Calculated properties

According to r²SCAN, a Zn atom (bonded to 4 O; 2.47 Å from the defect) at interstitial H (charge -1; as a hydroxyl; nearest metals Zn at 2.5 Å, In at 2.6 Å, In at 2.6 Å, Zn at 2.7 Å and In at 2.9 Å) in amorphous In-Zn-O with In:Zn = 2:1 (remark: not checked against measurements; a learned potential made the glass; it may ionize in a larger cell; metals trap two of the electrons, and in HSE06 such forms are almost never as stable as charge +1; includes a lasting rearrangement of the glass; without the cell's charged background, about 0.2 eV higher per unit of positive charge; with the core hole its sign may differ) has a ΔEB(Zn 1s, initial state) with respect to the pristine-film Zn average of 0.24 eV and a change in the atom's initial-state Zn 1s binding energy on introducing the defect of 0.31 eV.
At the r2SCAN+rVV10 level, the band of the Si-O stretch of O bonded to Hf and Si (mixed with the Si-O stretch of OH bonded to Si; the higher in wavenumber of 2 such; one mode per cell) at the reacting site after the step O-H* + O-Hf(C5H5)(NMe2)2* → (O)2Hf(C5H5)(NMe2)* + HNMe2 (earlier: HfCp(NMe2)3 binds at O-H and loses NMe2 as HNMe2) on a-SiO2 surface at a coverage of 4.1 OH/nm² (supercell cross-section 1.5 nm²) (remark: such values missed their lab check in r2SCAN+rVV10; one small patch, and a learned potential made the glass; the product may have lower forms) shows a harmonic wavenumber of 1020 cm-1 and a harmonic frequency with H replaced by D of 1019 cm-1.
According to r²SCAN, an O atom (neighbours Ga at 1.86 Å (which has 4 O), Zn at 2.15 Å (5 O), In at 2.19 Å (5 O), In at 2.23 Å (6 O); 3.33 Å from the defect) at an O vacancy (charge 0; the missing O was bonded to 2 In and 2 Ga; nearest metals Ga at 1.7 Å, In at 1.9 Å, Ga at 2.6 Å, In at 2.7 Å and Ga at 3.6 Å) in amorphous phase of In-Ga-Zn-O with 2:3:1 cation stoichiometry (remark: not checked against measurements; a learned potential made the glass; with the core hole its sign may differ) has a ΔEB(O 1s, initial state) with respect to the pristine-film O average of -0.35 eV and a change in the atom's initial-state O 1s binding energy on introducing the defect of 0.33 eV.
At the binary-encounter-Bethe (BEB) theory on G0W0 levels//ωB97X-D3(BJ) level, gaseous W(C6H6)2 (name: bis(benzene)tungsten) (remark: not checked against measurements) shows a ⟨σ_ion v⟩ for Maxwellian electrons at kT_e = 2 eV of 7.6e-15 m³/s, a ⟨σ_ion v⟩ for Maxwellian electrons at kT_e = 3 eV of 2.9e-14 m³/s, a ⟨σ_ion v⟩ for Maxwellian electrons at kT_e = 5 eV of 1e-13 m³/s and a ⟨σ_ion v⟩ for Maxwellian electrons at kT_e = 10 eV of 3.7e-13 m³/s.
At the r2SCAN+rVV10 level, N-covered W(110) at a coverage of 10.6 N atoms/nm², starting from the clean surface (0.85 nm^2 surface supercell) (remark: a rebuilt layer, which a real surface needn't reach) shows a mean Bader charge before the modification, lifted surface W bonded to 3 N of the added atoms of -0.07 e, a Bader charge after modification (mean), lifted surface W bonded to 3 added N of 1.49 e, a mean length before the modification step of the back bonds to tungsten that remain intact, at a lifted surface tungsten atom bonded to 3 of the added nitrogen atoms of 2.739 angstrom and a W–W distance following modification, averaged over the intact back bonds of a lifted surface W carrying 3 added N of 2.596 angstrom.
According to r2SCAN on r2SCAN+rVV10 geometries, a Mo atom (bonded to 6 F, and to O of the surface) of intact adsorbed MoF6 on bare (001) surface of monoclinic HfO2 (adsorbate coverage of 0.95 per nm²) (remark: the surface is metastable, as it has a lower form; partly dissociated, with a bond stretched by over 18%; at best metastable, as a reacted form is lower; a bond of the surface opens) has a Bader atomic charge q(Mo) in the electronic ground state of 3.05 e.
At the RPBE//rev-vdW-DF2 level, the reaction N2H4* → 2 NH2* on Mo(110) precovered with 5.3 Cl per nm² (1.12 nm² cell) (remark: the layer rearranges into a higher form than its reference, and a lower one may exist) shows an energy barrier for the surface reaction from the adsorbed initial state of 0.30 eV, a transition-state energy relative to the separately adsorbed products of 2.45 eV and a transition-state destabilisation relative to the clean surface, both energies referenced to the gas (positive = less stable) of 0.44 eV.
According to GGA-PBEsol, rutile-phase TiO2 containing 2 Al in place of Ti and 1 vacant O site per 8 formula units (lowest arrangement found, (110) film strained 50% of the way to the lattice of SnO2, space group P1) (remark: not checked against measurements; the film keeps a shear from its dopants' order; its symmetry isn't settled) has a film in-plane strain set through the basal cell parameter (positive in tension) of 2.43 % and an in-plane strain ε∥ applied via c (> 0 for tension) of 4.48 %.
According to ωB97M-V//r2SCAN+rVV10, the reaction Hf* + 4 F* + 3 C2H6(g) → Hf vacancy + HfF(C2H5)3(g) + 3 HF(g) at a top Hf atom (originally bonded to 6 F) on HfF4(-111) (1.78 nm^2 surface supercell) (remark: r2SCAN+rVV10 missed its lab check on which materials etch) has a ΔE_rxn per atom removed (overall reaction) of 10.27 eV.
At the HSE06 ΔSCF on r2SCAN geometries level, a Zn atom (neighbours O at 1.97, 2.00 and 2.09 Å; H at 1.67 Å; nearest metal Zn at 2.88 Å; 1.67 Å from the defect) at an O vacancy with one H 2.2 Å away (charge -1; as H on metal; the missing O was bonded to 1 In and 3 Zn; the metals nearest to the vacant site are Zn at 1.6 Å, In at 1.9 Å, Zn at 2.1 Å, Zn at 2.2 Å and Zn at 3.2 Å) in amorphous In-Zn-O with In:Zn = 1:3 (remark: not checked against measurements; a learned potential made the glass; the structure isn't a minimum in HSE06; it may ionize in a larger cell; metals trap two of the electrons, and in HSE06 such forms are almost never as stable as charge +1; without the cell's charged background, about 0.2 eV higher per unit of positive charge) shows a Zn 2p XPS binding energy shift vs. the mean over Zn atoms in the defect-free film of 0.17 eV.
According to PW6B95-D3(BJ)//ωB97X-D3(BJ), the protolytic ligand substitution of RhF6(g) with (CH3)3CNH2(g) that produces Rh((CH3)3CNH)F5(g) and releases HF(g) (remark: the same calculation in ωB97M-V missed its lab check on transition metals' reaction enthalpies; a species has a lower, rearranged form; a species is a high-lying quartet, not what would really form) has a ΔH_rxn at 298 K of -215.7 kJ/mol.
At the transition-state theory on HSE06-D3(BJ)//r2SCAN+rVV10 level, the ligand transfer F* + BBr3 → Br* + BFBr2, which hands Br to a top Li atom (originally bonded to 5 F) on LiF(100) (1.18 nm^2 surface supercell) (remark: r2SCAN+rVV10 missed its lab check on barriers; a lower path may exist; the saddle may be that of another motion) shows a log10 of the rate constant (s⁻¹) from the adsorbed state at 150 °C of 6.3, a log10 of the rate constant (s⁻¹) from the adsorbed state at 250 °C of 7.5 and a log10 of the rate constant (s⁻¹) from the adsorbed state at 350 °C of 8.3.